Simulation summary

crystal  symmetry  case  method  remark  result  observed
SnSiO4  P63mc  -  DFT (PBE)  -  min. optical phonon freq. at Γ (imag. as negative) -145.7 cm^-1  -
tetragonal rutile stannic oxide  -  +2.4% shear, axes [001] and [100]  GW (G0W0@PBE)  -  calculated minimum vertical band gap 2.270 eV  unstrained SnO2 (rutile, P42/mnm): band gap = 3.7 eV
In<sub>2</sub>GaN<sub>2</sub>As  Imm2  -  PET-OMAD-S+D3(BJ) (machine-learned potential)  without LO-TO splitting  ω<sub>max</sub>(Γ) 573 cm^-1  -
ruthenium cobalt palladium silicide RuCoPdSi<sub>6</sub>  I4mm  +2.4% (110) biaxial strain  DFT (PBE)  -  calculated bandgap 0.0 eV  -
vanadium tantalum carbide VTaC<sub>2</sub>  P4/mmm  -  SevenNet-l3i5 (machine-learned potential)  -  elastic stiffness constant C<sub>44</sub> 105.3 GPa  -
ZnCd2  I4/mcm  -  PET-OMAD-S (machine-learned potential)  -  bulk modulus K 64 GPa  -
ZrPdGeSi  Pm  same cell size and shape as ZrNiGeSi  PW91  -  average DOS within approximately ±0.2 eV of the Fermi level 0.493 states/eV per atom  -
dicobalt silicide (Co<sub>2</sub>Si)  P-62m  -  MACE-MPA-0 (machine-learned potential)  -  E<sub>form</sub> -0.4 eV per atom  Co2Si (Pnma): formation enthalpy = -117.2 kJ/mol (298 K)
GaAl<sub>3</sub>PSbAs<sub>2</sub>  Amm2  +3.6% (001) biaxial strain  SevenNet-0+D3(BJ) (machine-learned potential)  -  total energy per atom referenced to zero strain 15.49 meV per atom; direction-averaged in-plane stress σ<sub>ip</sub> (positive for tension) 2.905 GPa  -
Ca<sub>4</sub>CI<sub>4</sub>  I4/mmm  -  PET-MAD-S 1.6+D3(BJ) (machine-learned potential)  -  bulk modulus K 39 GPa  -
strontium lanthanum iron oxide SrLa<sub>2</sub>FeO<sub>6</sub>  R-3  -  DFT (PBEsol)  -  mean atomic volume 14 A^3/atom  -
zirconium palladium selenide ZrPdSe<sub>4</sub>  P2/m  -  PET-OMAD-S (machine-learned potential)  doubtful: it includes the strain energy of another functional's geometry  E<sub>form</sub> -0.7 eV per atom  -